DFT results

Pb3BiRu4O14 in C2 | r2SCAN (remark: the magnetic order is undecided) | maximum local moment m_max: 0.93 μ_B | μ_0M_s: 0.00 T | modulus of the electron spin polarization P(EF): 0.00 %